Q: What does r2SCAN give for an In atom (bonded to 5 O; 3.95 Å from the defect) at an O vacancy holding two H (charge 0; as two H on metals; the missing O was bonded to 1 In and 3 Zn; nearest metals Zn at 1.9 Å, In at 2.0 Å, Zn at 2.1 Å, Zn at 2.9 Å and Zn at 3.1 Å) in amorphous InGaZnO4 with a low mass density of 4.75 g cm⁻³ (remark: such values missed their lab check, which had only other elements; a learned potential made the glass)?
A: The ¹¹⁵In NMR quadrupolar coupling parameter C_Q is -140 MHz and the ηQ is 0.35.